Simulation summary

Calculations on a (001) slab of Cd3Cs2Te4 (space group Ibam, No. 72) with r²SCAN+rVV10 yield a surface energy of 0.3 J/m2.
Calculations on a (01-12) slab of Hf6NiTe8 (space group R-3, No. 148) (no spin) with r2SCAN yield a surface energy of 0.4 J/m2.
With r2SCAN, we obtain for the (210) surface of Cu3Hg4Ga (space group P4/mmm) (remark: perhaps lowered by a distortion) a surface energy of 0.4 J/m2.
Calculations on a (11-26) slab of B14As3P11 (space group R3m, No. 160) with r²SCAN+rVV10 (remark: may be polar) yield a surface energy of 2.2 J/m2.